Calculated properties

We ran HSEsol on the (11-20) surface of SrAlSiH in P3m1 (4.2 Å film) and found that its calculated lowest direct band-gap energy E_dir is 1.535 eV.
When monoclinic Hf₂ZrO in C2 is calculated with SG4, the V/N is 17 Å³/atom.